Calculated properties

## Si(100)-(2×1), with one F on each dimer atom, C atom (in C2H4O2; bonded to 2 O and C, and to Si of the surface) of reacted acetic acid (inserted into a surface Si-Si bond), coverage 0.85 per nm²
PBEsol ΔSCF on r2SCAN+rVV10 geometries results
remark: other products may be lower
C 1s binding energy (referenced to the vacuum level of the adsorbate-free surface, calibrated to one measured line): 293.42 eV

## CH3 adsorbed on CsCl-type RuSi(110) with Ru/Si termination
detailed balance with unit sticking on optB88-vdW//rev-vdW-DF2 results
remark: the same calculation in rev-vdW-DF2 missed its lab check on binding energies
log10 of the desorption rate constant in s⁻¹ at 200 °C: -2.2
log10 of the desorption rate constant in s⁻¹ at 300 °C: 0.9
log10 of the desorption rate constant in s⁻¹ at 400 °C: 3.0

## gas-phase reaction PMe2(CF3) → PMe2 + CF3
a collision-limit estimate on ωB97M-V//PBE0-D3(BJ) results
remark: not checked against measurements
log10 of an upper bound on the high-pressure rate constant in s⁻¹ at 200 °C: -16.7
log10 of an upper bound on the high-pressure rate constant in s⁻¹ at 300 °C: -10.4
log10 of an upper bound on the high-pressure rate constant in s⁻¹ at 400 °C: -6.1

## wz-Al0.75Sc0.25N with a cation-site Ga concentration of 16.7%, (0001) film, 0% epitaxial strain, one Al28Sc12Ga8N48 SQS supercell
r²SCAN results
remark: the same calculation in r2SCAN+rVV10 missed its lab check
in-plane optical dielectric constant (perpendicular to c): 4.96
εzz^∞ (z ∥ c): 5.16

## TiN in Fm-3m, Mn migration by the vacancy mechanism, on N's site, paired with a vacancy of N
RPBE on r2SCAN geometries results
remark: the same calculation in r2SCAN missed its lab check
Ea for diffusion at constant cv: 2.00 eV

## amorphous SiO2 with an OH coverage of 4.1 nm⁻², etch step (*O)3Si(OH) + HF(g) → (*O)2SiF(OH) + *OH (HF breaking the Si-O back bond), site with one Si atom initially bonded to four O atoms (1.60, 1.63, 1.64, 1.64 Å), 1.45 nm² surface cell
transition-state theory on RPBE//r2SCAN+rVV10 results
remark: r2SCAN+rVV10 missed its lab check on barriers; a higher saddle may lie on the way; one patch of a glass that a learned potential made; one site of one small amorphous model; the surface is metastable, as it has a lower form
base-10 logarithm of the forward rate per unoccupied site in s⁻¹, from the gas at 1 Torr, 25 °C: -16.6
base-10 logarithm of the forward rate per unoccupied site in s⁻¹, from the gas at 1 Torr, 250 °C: -8.5
base-10 logarithm of the forward rate per unoccupied site in s⁻¹, from the gas at 1 Torr, 600 °C: -4.1
log10 k_ads→TS (s⁻¹) at 25 °C, adsorbed state as reactant: -10.4
log10 k_ads→TS (s⁻¹) at 250 °C, adsorbed state as reactant: -0.6

## clean (0001) surface of the α polymorph of Al2O3, reaction H2S → SH* + H* (dissociative adsorption), 1.37 nm² surface cell
r2SCAN+rVV10 results
remark: this method missed its lab check on barriers
activation barrier relative to the adsorbed state: 0.05 eV
saddle-point energy relative to the separated reactants: -0.95 eV
reverse barrier: 0.52 eV

## fourth transition state in the aqueous cleavage of the Si-N bond of Si(OH)3-NHCH3 (a cluster model of SiCN) by F⁻, 3 further explicit waters, etchant at 1 mol/L, associative path; at this point: Si-N breaks
ωB97M-V/SMD//B3LYP-D4 results
bond order (Wiberg) of the Si–N linkage to the departing fragment: 0.15
IAO partial charge of the central Si: 1.90 e
net atomic charge of the leaving N from IAO population analysis: -0.66 e

## theta-TaN in P-6m2, monocrystalline with (10-10) top facet, current flow along [0001], zero surface specularity
r2SCAN + a Boltzmann size-effect model results
remark: not checked against measurements; its bulk resistivity comes from a calculation that missed its lab check
line resistivity at 295 K (5 nm CD, aspect ratio 1): 867 micro-ohm cm
line resistivity at 295 K (10 nm CD, aspect ratio 1): 471 micro-ohm cm
line resistivity at 295 K (20 nm CD, aspect ratio 1): 268 micro-ohm cm

## CdSe in F-43m, (110) APB, after a lateral shift from the ideal structure
HSE06 on r2SCAN geometries results
remark: not checked against measurements
planar fault energy: 1456 mJ/m²

## loss of one O atom from adsorbed N2O to the Mo(110) surface, leaving N2* and O*
rev-vdW-DF2 results
remark: this method missed its lab check; it probably has a faster way to split; no saddle, as the path falls straight to the products; a reactant or product has no intact minimum
highest energy on the proposed pathway, relative to the vapour-phase reactant: -2.99 eV

## grain-boundary diffusion of the Al self-interstitial atom in CsCl-type RhAl along the Σ3 (112) symmetric [1-10] tilt boundary
GGA-PBEsol results
remark: not checked against measurements
ΔE_seg (reference: same defect in bulk RhAl, negative = segregation favored): -3.05 eV

## aqueous-phase reaction between HF and Zr(OH)3(OSi(OH)3) producing SiF(OH)3 and Zr(OH)4, undissociated solutes at 1 mol L⁻¹ in pure water, no explicit solvent molecules
ωB97M-V/C-PCM//B3LYP-D4 results
remark: checked against only a few measurements
ΔrG(25 °C): -19.4 kJ/mol

## ZrSi2-type LuGe2, single-crystalline, (011) top surface, in-plane current with I ⟂ [100], specularity parameter p = 0 at all surfaces
r2SCAN + a Boltzmann size-effect model results
remark: not checked against measurements; its bulk resistivity comes from a calculation that missed its lab check
resistivity at 295 K for a film thickness of 5 nm: 71.4 micro-ohm cm
resistivity at 295 K for a film thickness of 10 nm: 57.8 micro-ohm cm
resistivity at 295 K for a film thickness of 20 nm: 50.8 micro-ohm cm

## bare, unpassivated (110) NiAl, surface Ni atom (bonded to 6 Al and 4 Ni, and to 2 Si of the adsorbate; 0.1 Å above the adsorbate-free surface's top heavy atom) beside intact adsorbed Si2H6, surface coverage 1.08 nm⁻²
PBEsol ΔSCF on r2SCAN+rVV10 geometries results
remark: its lab check passed, but had no case like this; partly dissociated, with a bond stretched by over 18%
Ni 2p3/2 XPS peak position on a Fermi-referenced binding-energy scale calibrated with one measured line: 853.42 eV
Ni 2p3/2 binding energy shift relative to the substrate peak: 0.55 eV

## perovskite SrTiO3 with 1 Al for Ti and 1 F for O in 4 formula units, lowest arrangement found, stress-free, space group P4
r2SCAN+rVV10 results
remark: not checked against measurements
largest oxygen shift from the ideal position: 0.16 Å
largest fluorine shift from the ideal position: 0.06 Å

## Mo_6 cluster adsorbed on Rh(111), unreacted with the surface
GGA-PBEsol results
remark: the same calculation in r2SCAN+rVV10 missed its lab check
energy of the heaped or upright form less the flat-lying form: 0.81 eV

## gas-phase dissociative ionization e⁻ + n-C5H12 → CH3CH2CHCH2CH3⁺ + H + 2 e⁻, parent molecule: pentane
CCSD(T)//ωB97X-D3(BJ) results
reaction threshold energy from thermochemistry at 0 K: 11.33 eV

## the reaction SiHCl3* → SiCl3* + H* on Si-terminated PtSi(011) (axes b < a < c)
RPBE//rev-vdW-DF2 results
remark: not checked against measurements
reaction energy with each species adsorbed separately: -1.25 eV

## Si2H6_ads → SiH3SiH2_ads + H_ads on silicon-terminated Mo5Si3(110)
harmonic transition-state theory on r2SCAN+rVV10//rev-vdW-DF2 results
remark: the same calculation in rev-vdW-DF2 missed its lab check on barriers; it probably has a faster way to split; no saddle, as the path falls straight to the products; a reactant or product has no intact minimum
300 °C reverse rate constant per site at unit coverages, log10(k/s⁻¹): 5.4

## gaseous ZnEt2(OMe2), name: (dimethyl ether)diethylzinc
ωB97M-V//ωB97X-D3(BJ) results
remark: not checked against measurements; more diffuse functions might bind the anion more; the ion is at best metastable; a dipole-bound anion wouldn't show in this basis
EA (adiabatic, anion made up of loosely associated fragments): -0.58 eV

## CH3CCH2 adsorbed on W(110)
RPBE//rev-vdW-DF2 results
remark: the same calculation in rev-vdW-DF2 missed its lab check
energy of formation from CH4(g) and H2(g): 2.25 eV

## MgCl2 (10-14), reaction Mg* + Cl* + CF3COOH(g) → Mg(CF3COO)* + HCl(g) at a top Mg atom (originally bonded to 5 Cl), 1.56 nm² surface cell
rev-vdW-DF2//r2SCAN+rVV10 results
remark: not checked against measurements
ΔE of ligand uptake: -0.11 eV

## reaction MnOBr2(g) + e⁻ → MnBr2(g) + O⁻(g)
r2SCAN-D4//ωB97X-D3(BJ) results
remark: not checked against measurements
reaction threshold energy from thermochemistry at 0 K: 1.82 eV